| formula | symmetry | case | theory | remark | result |
|---|---|---|---|---|---|
| IrGe | P6₃mc | - | SCAN | - | density of states within about 0.2 eV of the Fermi level 0.527 states/eV per atom; mean Fermi velocity 5.773 10⁵ m/s |
| CdWN2 | P63/mmc | on the lattice of ZnWN2 | LDA | - | calculated smallest direct gap 1.415 eV |
| hcp Ru | P6₃/mmc | +0.8% (0001) biaxial strain | SCAN | - | density of states within about 0.2 eV of the Fermi level 0.744 states/eV per atom; mean Fermi velocity 7.159 10⁵ m/s; energy relative to the unstrained cell 3.564 meV/atom; mean in-plane stress, positive in tension 5.423 GPa |
| CoPtNi₂Si₄ | Pm | +2% [100] uniaxial strain | GFN1-xTB (tight binding) | doubtful: it relaxed to a cell whose proportions differ from the given one's by over 8% | energy relative to the unstrained cell 2.019 meV/atom; uniaxial stress, positive in tension 2.343 GPa |
| MnNi₅Al | P4/mmm | - | rev-vdW-DF2 | not the ground state | net magnetic moment 0.00 μB per atom |
| VNb₂Cr₂N₅ | Imm2 | - | HSE06 | - | density of states within about 0.2 eV of the Fermi level 0.252 states/eV per atom; spin polarisation near the Fermi level -36.66 %; largest spin moment on one atom 2.457 μB |
| Mn₄Fe₃Pd | Fmmm | - | r2SCAN | - | density of states within about 0.2 eV of the Fermi level 1.063 states/eV per atom; spin polarisation near the Fermi level -19.78 %; largest spin moment on one atom 3.209 μB |
| C28H30O2S2 | P-1 | at 4 GPa | SCAN+rVV10 | - | calculated band gap 0.54 eV |